DFT results

Compound  Space group  System  Theory  Remark  Result
hexagonal carborundum  P63mc, hexagonal  interstitial H at the C core of the Frank partial of vacancy type, 4H polytype, b = 1/4[0001], ξ along ⟨11-20⟩, faulted (0001) plane, lowest-energy core among those searched, 12.3 Å line length per defect  HSE06 on r2SCAN geometries  the same calculation in r2SCAN missed its lab check in Si  defect–dislocation interaction energy at EF = Eg/2 above the VBM, attraction counted as positive, charge 0 at the core and +1 in bulk 2.19 eV; binding energy to the dislocation in charge state +1 (positive = attractive) 2.15 eV
cubic elemental silicon  Fd-3m, cubic  B interstitial at the perfect screw dislocation, Burgers vector 1/2⟨110⟩, line along ⟨110⟩, core structure: glide set, reconstructed with a double period, one defect per 15.4 Å of line  DFT (r2SCAN)  this method missed its lab check  defect–dislocation interaction energy at EF = Eg/2 above the VBM, attraction counted as positive, charge -1 at the core and +1 in bulk 2.30 eV; binding energy to the dislocation in charge state +1 (positive = attractive) 1.60 eV; binding energy to the dislocation in charge state -1 (positive = attractive) 2.80 eV